1. zinc-blende MgSe (No. 216), (001) biaxial strain, ε = +1.5%: HSE06 hybrid DFT density 3.239 g cm⁻³, average nearest-neighbor distance ⟨dNN⟩ 2.582 Å, shortest Se–neighbor distance in the first coordination shell 2.582 Å, distance from Se to its farthest first-shell neighbor 2.582 Å, strain along the (001) plane normal -2.136 %; vs experiment: unstrained MgSe (phase not stated): density = 4.21 g/cm³
2. Ni1 O4 Pb1 Rb2 (No. 10): r2SCAN meta-GGA density 6.929 g cm⁻³, average nearest-neighbor distance ⟨dNN⟩ 2.303 Å, lattice constant a 5.630 Å, unit-cell parameter b 3.371 Å, c 6.587 Å, interaxial angle β in the conventional cell 106.2 °
3. Cu2 Pb1 Se3 Te1 Zn1 (No. 8): DFT (PBEsol) density 6.419 g cm⁻³, average nearest-neighbor distance ⟨dNN⟩ 2.457 Å, lattice constant a 8.277 Å, unit-cell parameter b 8.271 Å, c 7.095 Å, interaxial angle β in the conventional cell 125.5 °
4. Ga1 Mn1 Sc1 (No. 129): DFT (PBEsol) density 5.689 g cm⁻³, average nearest-neighbor distance ⟨dNN⟩ 2.593 Å, lattice constant a 3.813 Å, c 6.810 Å, mean Ga-site bond distance (CN = 9) 2.670 Å
5. Na1 Sb1 Se2 (No. 166): DFT (PBEsol) density 4.953 g cm⁻³, average nearest-neighbor distance ⟨dNN⟩ 2.907 Å, lattice constant a 4.089 Å, c 21.02 Å, mean Sb-site bond distance (CN = 6) 2.872 Å; vs experiment: Na1 Sb1 Se2 (β, NaCl type, high-temperature modification, Fm-3m): density = 4.73 g/cm³ (X-ray density)
6. Co1 Mn4 Pt3 (No. 12): r2SCAN meta-GGA (remark: not the ground state) density 12.31 g cm⁻³, average nearest-neighbor distance ⟨dNN⟩ 2.635 Å, lattice constant a 17.00 Å, unit-cell parameter b 2.821 Å, c 4.880 Å, interaxial angle β in the conventional cell 95.36 °
7. Au1 Co1 Mn2 Sb2 (No. 115): DFT (PBEsol) density 9.227 g cm⁻³, average nearest-neighbor distance ⟨dNN⟩ 2.543 Å, lattice constant a 4.153 Å, c 6.357 Å, mean Co-site bond distance (CN = 8) 2.511 Å
8. Ag1 B1 Ga1 K1 O4 (No. 82): r2SCAN meta-GGA density 5.036 g cm⁻³, average nearest-neighbor distance ⟨dNN⟩ 1.798 Å, lattice constant a 5.037 Å, c 7.576 Å, mean K-site bond distance (CN = 4) 2.517 Å
9. Mo3 Se7 Te3 Ti2 (No. 156): r²SCAN+rVV10 density 6.450 g cm⁻³, average nearest-neighbor distance ⟨dNN⟩ 2.585 Å, lattice constant a 3.478 Å, c 32.42 Å, mean Mo-site bond distance (CN = 6) 2.623 Å
10. Be2 Bi1 Ge2 P3 (No. 5): r2SCAN meta-GGA density 4.907 g cm⁻³, average nearest-neighbor distance ⟨dNN⟩ 2.257 Å, lattice constant a 12.07 Å, unit-cell parameter b 5.389 Å, c 5.410 Å, interaxial angle β in the conventional cell 116.5 °
11. Ga2NP (Cm): r2SCAN meta-GGA density 4.962 g cm⁻³, average nearest-neighbor distance ⟨dNN⟩ 2.064 Å, lattice constant a 18.22 Å, unit-cell parameter b 3.514 Å, c 5.784 Å, interaxial angle β in the conventional cell 90.11 °
12. Ru8 W1 (No. 139): r2SCAN meta-GGA density 13.25 g cm⁻³, average nearest-neighbor distance ⟨dNN⟩ 2.672 Å, lattice constant a 8.088 Å, c 3.801 Å, mean Ru-site bond distance (CN = 8) 2.683 Å
13. La1 O1 Sc1 Se2 (No. 129): r2SCAN meta-GGA density 5.308 g cm⁻³, average nearest-neighbor distance ⟨dNN⟩ 2.497 Å, lattice constant a 4.000 Å, c 13.99 Å, mean Sc-site bond distance (CN = 6) 2.783 Å
14. Cd2 Hg2 Mg1 S5 (No. 12): r2SCAN meta-GGA density 6.650 g cm⁻³, average nearest-neighbor distance ⟨dNN⟩ 2.678 Å, lattice constant a 12.73 Å, unit-cell parameter b 3.825 Å, c 9.458 Å, interaxial angle β in the conventional cell 118.5 °
15. Ag1 Cu1 Zn4 (No. 12): r2SCAN meta-GGA density 8.574 g cm⁻³, average nearest-neighbor distance ⟨dNN⟩ 2.603 Å, lattice constant a 9.031 Å, unit-cell parameter b 3.355 Å, c 5.840 Å, interaxial angle β in the conventional cell 108.6 °
16. Cd2 Mg1 S5 Sn2 (No. 166): r2SCAN meta-GGA density 5.002 g cm⁻³, average nearest-neighbor distance ⟨dNN⟩ 2.759 Å, lattice constant a 3.921 Å, c 48.38 Å, mean S-site bond distance (CN = 6) 2.782 Å
17. Ba2Na3Se2Te2 (I4/mmm): r2SCAN meta-GGA density 4.262 g cm⁻³, average nearest-neighbor distance ⟨dNN⟩ 3.010 Å, lattice constant a 5.769 Å, c 17.72 Å, mean Na-site bond distance (CN = 4) 2.961 Å
18. C1 Mo1 N1 Ta1 (No. 186), ordering with P3m1 symmetry, 25% of pairs unlike: r2SCAN meta-GGA density 11.71 g cm⁻³, average nearest-neighbor distance ⟨dNN⟩ 2.203 Å
19. Ag5 Mg4 Ti1 (No. 123): r2SCAN meta-GGA density 6.397 g cm⁻³, average nearest-neighbor distance ⟨dNN⟩ 2.854 Å, lattice constant a 3.142 Å, c 18.00 Å, mean Ti-site bond distance (CN = 12) 2.960 Å
20. HgMn3Se3Te (P3m1): r2SCAN meta-GGA (remark: not the ground state) density 5.394 g cm⁻³, average nearest-neighbor distance ⟨dNN⟩ 2.612 Å, lattice constant a 4.322 Å, c 13.89 Å, mean Mn-site bond distance (CN = 4) 2.602 Å
21. B6P3NSb2 (P3m1): r2SCAN meta-GGA density 4.448 g cm⁻³, average nearest-neighbor distance ⟨dNN⟩ 1.919 Å, lattice constant a 3.319 Å, c 16.25 Å, mean N-site bond distance (CN = 4) 1.867 Å
22. Hg3 Sb4 Sc2 (No. 215), under uniaxial strain of +3.6% in the [110] direction: r2SCAN meta-GGA density 6.762 g cm⁻³, average nearest-neighbor distance ⟨dNN⟩ 2.856 Å, shortest Sc–neighbor distance in the first coordination shell 2.852 Å, distance from Sc to its farthest first-shell neighbor 2.879 Å, average strain perpendicular to the loading direction -1.387 %
23. Bi2 Ge1 Te4 (No. 160), ordering with R3m symmetry, 20% of pairs unlike: r²SCAN+rVV10 density 7.261 g cm⁻³, average nearest-neighbor distance ⟨dNN⟩ 3.019 Å; vs experiment: Bi2 Ge1 Te4 (trigonal, R-3m): density = 7.512 g/cm³ (X-ray density)
24. Co1 Fe3 V1 Zr1 (No. 160): DFT (PBEsol) (remark: doubtful) density 8.224 g cm⁻³, average nearest-neighbor distance ⟨dNN⟩ 2.466 Å, lattice constant a 4.668 Å, c 11.83 Å, mean V-site bond distance (CN = 16) 2.800 Å
25. Ag1 Al4 Co1 Rh2 (No. 166): r2SCAN meta-GGA density 7.406 g cm⁻³, average nearest-neighbor distance ⟨dNN⟩ 2.494 Å, lattice constant a 4.221 Å, c 20.95 Å, mean Ag-site bond distance (CN = 14) 2.817 Å
26. Al4 Bi1 P1 Sb2 (No. 121): r2SCAN meta-GGA density 4.455 g cm⁻³, average nearest-neighbor distance ⟨dNN⟩ 2.590 Å, lattice constant a 6.039 Å, c 24.18 Å, mean Bi-site bond distance (CN = 4) 2.698 Å
27. rhombohedral LaFeO3, under uniaxial strain of +2% in the [11-20] direction: r2SCAN meta-GGA density 6.542 g cm⁻³, average nearest-neighbor distance ⟨dNN⟩ 2.095 Å, average strain perpendicular to the loading direction -0.543 %; vs experiment: unstrained LaFeO3 (orthorhombic perovskite, Pbnm, Pnma): density = 6.705 g/cm³ (powder, XRD Rietveld refinement)
28. ThCr2Si2-type ScCo2Si2: DFT (PBEsol) density 5.492 g cm⁻³, average nearest-neighbor distance ⟨dNN⟩ 2.351 Å, lattice constant a 3.728 Å, c 9.529 Å, mean Sc-site bond distance (CN = 16) 2.957 Å
29. As1 In2 Sb1 (No. 187): r2SCAN meta-GGA density 6.830 g cm⁻³, average nearest-neighbor distance ⟨dNN⟩ 2.918 Å, lattice constant a 4.099 Å, c 21.37 Å, average distance from the In site to the atoms in its nearest-neighbour shell 3.010 Å
30. RhAl2 (I4/mmm): r2SCAN meta-GGA density 6.222 g cm⁻³, average nearest-neighbor distance ⟨dNN⟩ 2.608 Å, lattice constant a 3.174 Å, c 8.311 Å, mean Rh-site bond distance (CN = 14) 2.801 Å
31. AgTmSe2 (R-3m): DFT (PBEsol) density 8.041 g cm⁻³, average nearest-neighbor distance ⟨dNN⟩ 2.822 Å, lattice constant a 4.123 Å, c 18.30 Å, mean Ag-site bond distance (CN = 6) 2.816 Å; vs experiment: AgTmSe2 (orthorhombic, AgErSe2 type, P212121): density = 7.35 g/cm³ (X-ray density)
32. Al1 Na1 S1 Se1 (No. 160): DFT (PBEsol) density 3.471 g cm⁻³, average nearest-neighbor distance ⟨dNN⟩ 2.581 Å, lattice constant a 3.636 Å, c 20.18 Å, mean Al-site bond distance (CN = 6) 2.504 Å